Computed values

HSE run on Zr2IrPtSi2 [Pmn21], neutral Pt-on-Si antisite (next to 3 Ir, 1 Pt and 5 Zr), 24-atom cell finished: density of states N(E) averaged over approximately EF ± 0.4 eV = 0.395 states/eV per atom
r2SCAN+D3(BJ) run on LuScCl4Br2 [C2] finished: harmonic mean of the directional hole effective masses = 1.085 m_e, Hill-averaged shear modulus GH = 8.85 GPa, E_VRH = 22.51 GPa, ScCl2Br–LuCl2Br mixing energy (C2/m endmembers as reference) = 1.554 meV atom⁻¹, VRH Poisson's ratio = 0.272
MACE-MPA-0 (machine-learned potential) run on PdNi2Fe2Mn2 [#44] finished: bulk modulus = 125 GPa
rVV10 run on VZr3Te8 [#166] finished: cell volume per atom = 31 A^3/atom